Computed values

Formula & Symmetry & System & Theory & Remark & Result \\
\hline
breaking of the Si-O bond in a cluster model of SiO₂, SiF₃-OSi(OH)₃, on reaction with F⁻ in the aqueous phase & - & 6 added explicit waters, c(etchant) = 1 mol/L, along the associative path & B3LYP-D4/C-PCM & this method missed its lab check & ΔG(lower → upper point) at T = 25 °C using the barrier-determining pair from ωB97M-V 30.4 kJ/mol \\
HfO2 & Pca21 & F on O's site next to Ti on Hf's site, charge -1, spin 1, on the O site with 3 Hf at a mean 2.10 Å, about C1 symmetry, nucleus: F with 1 Ti at 2.20 Å, 2 Hf at 2.20 to 2.23 Å and 1 O at 2.45 Å, part of the defect, 2.2 Å from the atom with the most spin & r2SCAN on HSE06 geometries & the electron may be partly the host's own; in a test radical the isotropic part was over 25% off the all-electron value & ¹⁹F isotropic hyperfine interaction A_iso 7.20 MHz; ¹⁹F axial hyperfine parameter (A∥ − a_iso)/2 -2.67 MHz \\